monoclinic LaCeCuS4 [#11]
functional: DFT-r2SCAN
shortest Cu–S distance: 2.24 angstrom
shortest Ce–S distance: 2.81 angstrom
shortest La–S distance: 2.87 angstrom

monoclinic TlCl3 (thallium trichloride) [#12]
functional: DFT-HSE06
calculated E_g (direct): 3.40 eV
calculated band gap including spin-orbit coupling: 3.31 eV
calculated E_g^dir (with SOC): 3.40 eV

tetragonal LaMgCu2Al [#119]
functional: DFT-r2SCAN
dip position in the reflection spectrum: 420 nm
dip reflectance: 45 %

tetragonal SrLa2Ta2N6 [#139]
functional: DFT-r2SCAN
single-crystal elastic constant C11: 261 GPa
single-crystal elastic constant C12: 136 GPa
single-crystal elastic constant C13: 69.2 GPa
single-crystal elastic constant C33: 217 GPa
single-crystal elastic constant C44: 61.4 GPa
single-crystal elastic constant C66: 136 GPa

tetragonal GdOI [#129]
functional: r2SCAN+rVV10 shifted to the HSE06 gap
photon energy at which the direct absorption coefficient reaches 1 μm⁻¹: 4.74 eV
calculated onset energy in excess of the band gap E_g: 0.23 eV
photon energy at which the direct absorption coefficient reaches 10 μm⁻¹: 5.12 eV
direct absorption coefficient at 589 nm: 0.00 per μm
ideal solar cell efficiency for a 0.5 μm thick absorber with direct absorption only: 0.0 %

monoclinic LaRhSi [#14]
functional: DFT-r2SCAN
average volume per atom: 21.3 A^3/atom

orthorhombic ThIr [#63]
functional: DFT-r2SCAN
heat of formation: -1.09 eV/atom

tetragonal Pt3Al [#127]
functional: DFT-r2SCAN
shortest Pt–Al distance: 2.54 angstrom

hexagonal Ba3CaTiWO9 [#186]
functional: DFT-r2SCAN
absolute value of eQV_zz/h at the titanium nucleus: 20.3 MHz
highest zero-field quadrupole resonance frequency of the Ti nuclei: 4.35 MHz
W-site V_zz: 2.11 ×10²¹ V/m²
asymmetry parameter of the electric field gradient at W: 0.00

monoclinic Sn4SbAsTe2 [#10]
functional: r2SCAN+rVV10
reflectivity at 450 nm: 77 %
reflectivity at 550 nm: 70 %
reflectivity at 633 nm: 74 %
reflectivity at 650 nm: 75 %

Y2IrSn6 [Cmmm]
functional: DFT-r2SCAN
absorptive part of the interband relative permittivity at 3 eV: 16
absorptive part of the interband relative permittivity at 5 eV: 9.0

orthorhombic Ca4PdGa3 [#25]
functional: DFT-r2SCAN
average partial charge on calcium by Bader partitioning: 1.34 e
average partial charge on palladium by Bader partitioning: -1.60 e
average partial charge on gallium by Bader partitioning: -1.25 e